First-principles data

[r2SCAN+rVV10] BiVSiO₆ [#1]: density = 5.59 g/cm³, energy above competing phases = 36 meV/atom, cohesive energy = 5.70 eV/atom
[r2SCAN] Cu4HfO4 [P-1]: density = 7.48 g/cm³, energy above competing phases = 96 meV/atom, cohesive energy = 5.21 eV/atom